DFT results

glassy InGaZnO4, In atom (bonded to 4 O; 3.64 Å from the defect) at interstitial H (charge +1; as a hydroxyl; nearest metals Zn at 2.5 Å, Ga at 2.5 Å, In at 2.6 Å, In at 3.4 Å and In at 3.4 Å) by LAK on r²SCAN geometries (remark: such values missed their lab check, which had only other elements; a learned potential made the glass) -> quadrupole coupling C_Q of ¹¹⁵In 191 MHz
amorphous oxide with a metal composition of In:Ga:Zn = 4:1:1, In atom (bonded to 5 O; to 6 O without the defect; 2.61 Å from the defect) at an O vacancy (charge 0; the missing O was bonded to 4 In; nearest metals In at 1.6 Å, In at 2.0 Å, In at 2.2 Å, In at 2.6 Å and Ga at 3.7 Å) by r2SCAN meta-GGA (remark: such values missed their lab check, which had only other elements; a learned potential made the glass; it may ionize in a larger cell) -> quadrupole coupling C_Q of ¹¹⁵In -137 MHz, field-gradient asymmetry η 0.78
amorphous oxide with a metal composition of In:Ga:Zn = 4:2:3, In atom (bonded to 6 O; 3.85 Å from the defect) at an O vacancy (charge +2; the missing O was bonded to 3 In and 1 Ga; nearest metals In at 2.0 Å, In at 2.4 Å, In at 2.7 Å, Ga at 2.9 Å and In at 3.2 Å) by r2SCAN meta-GGA (remark: such values missed their lab check, which had only other elements; a learned potential made the glass) -> quadrupole coupling C_Q of ¹¹⁵In -159 MHz, field-gradient asymmetry η 0.70
amorphous oxide with a metal composition of In:Ga:Zn = 2:2:1, In atom (bonded to 5 O at 2.04 to 2.19 Å), pristine structure from quench run 7 by r2SCAN meta-GGA (remark: such values missed their lab check, which had only other elements; a learned potential made the glass; the sign means little, as η is near 1) -> quadrupole coupling C_Q of ¹¹⁵In -297 MHz, field-gradient asymmetry η 0.96
amorphous oxide with a metal composition of In:Ga:Zn = 1:3:2, In atom (bonded to 4 O and 1 H; to 5 O without the defect; 1.76 Å from the defect) at an O vacancy holding one H (charge -1; as H on metal; the missing O was bonded to 2 In and 1 Ga; nearest metals Ga at 1.8 Å, In at 1.8 Å, In at 2.0 Å, Ga at 3.2 Å and Ga at 3.2 Å) by HSE06 on r²SCAN geometries (remark: such values missed their lab check, which had only other elements; a learned potential made the glass; it may ionize in a larger cell; metals trap two of the electrons, and in HSE06 such forms are almost never as stable as charge +1) -> quadrupole coupling C_Q of ¹¹⁵In 252 MHz
amorphous In-Ga oxide (In:Ga = 2:1), In atom (bonded to 5 O; to 6 O without the defect; 2.71 Å from the defect) at an O vacancy (charge 0; the missing O was bonded to 3 In and 1 Ga; nearest metals In at 1.7 Å, In at 2.0 Å, Ga at 2.2 Å, In at 2.7 Å and Ga at 3.3 Å) by LAK on r²SCAN geometries (remark: such values missed their lab check, which had only other elements; a learned potential made the glass; includes a lasting rearrangement of the glass) -> quadrupole coupling C_Q of ¹¹⁵In 246 MHz
glassy In2O3, In atom (bonded to 5 O; 2.58 Å from the defect) at an O vacancy holding two H (charge +2; as one H on metal and a hydroxyl; the missing O was bonded to 4 In; nearest metals In at 2.1 Å, In at 2.5 Å, In at 2.8 Å, In at 2.9 Å and In at 3.5 Å) by LAK on r²SCAN geometries (remark: such values missed their lab check, which had only other elements; a learned potential made the glass) -> quadrupole coupling C_Q of ¹¹⁵In 348 MHz
amorphous oxide with a metal composition of In:Ga:Zn = 1:2:1, In atom (with a share of the trapped electrons; neighbours O at 2.16, 2.23, 2.32 and 2.35 Å; nearest metal Ga at 2.79 Å; 4.42 Å from the defect) at interstitial H (charge -1; as a hydroxyl; nearest metals Zn at 2.5 Å, Zn at 2.5 Å, Zn at 2.5 Å, Ga at 3.2 Å and Ga at 3.2 Å) by LAK on r²SCAN geometries (remark: such values missed their lab check, which had only other elements; a learned potential made the glass; metals trap two of the electrons, and in HSE06 such forms are almost never as stable as charge +1; includes a lasting rearrangement of the glass) -> quadrupole coupling C_Q of ¹¹⁵In -278 MHz, field-gradient asymmetry η 0.76